DFT results

compound	space group	case	functional	heat of solution of Re on Ta's site [eV]	heat of solution of Re on Ta's site at saturation [eV]	change of volume by one atom of Re on Ta's site [Å³]
HfTaC2	R-3m	dilute Re solute	r²SCAN	1.21	1.34	-2.4